First-principles data

Task: estimate the r2SCAN+rVV10 result for a surface Ge atom (bonded to 3 Si, and to Pt of the adsorbate; 0.6 Å below the adsorbate-free surface's top heavy atom) beside reacted Pt(MeCp)Me3 (split into C8H13Pt (on Ge and Si) and CH3 (on Si)) on clean Si0.5Ge0.5(100)-p(2×2) with buckled dimers (coverage = 0.82/nm2) (remark: one random arrangement of the alloy; other products may be lower).
Answer: shortest bond length Ge-Si 2.41 Å, longest bond length Ge-Si 2.44 Å and bond length Ge-Pt (to the adsorbate) 2.41 Å